Calculated properties

With rev-vdW-DF2, we obtain for SnS2 (R-3m, rhombohedral) (+0.8% biaxial strain in the (0001) plane) a volume of 23.4 Å³ per atom.